DFT results

Calculations on ordered FeSe0.5Te0.5 (space group #59) with r2SCAN yield a density of states within about 0.2 eV of the Fermi level of 0.882 states/eV per atom, a spin polarisation near the Fermi level of -39.12 % and a largest spin moment on one atom of 2.411 μB.
With GFN1-xTB (tight binding), we obtain for CN7Ti8 (space group #65) (+3% biaxial strain in the (001) plane) an energy relative to the unstrained cell of 19.61 meV/atom and a mean in-plane stress, positive in tension of 10.09 GPa.